First-principles data

Q: What does RPA@PBEsol give for cubic MnRh₂Si [Fm3̄m] (remark: doubtful: it includes the strain energy of another functional's geometry)?
A: The heat of formation is -0.65 eV atom⁻¹.